Simulation summary

According to GGA-PBEsol, the neutral Rb vacancy in RbHg2InTe4 [I222, no. 23] (32-atom simulation cell) has a mean outward relaxation of the nearest neighbours around the defect of -0.026 Å and a maximum change in position of a host atom of 0.120 Å.
According to r²SCAN, a neutral Ge vacancy in LaZrGe [I4/mmm] (30-atom cell) has a mean outward relaxation of the nearest neighbours around the defect of 0.049 Å and a maximum change in position of a host atom of 0.069 Å.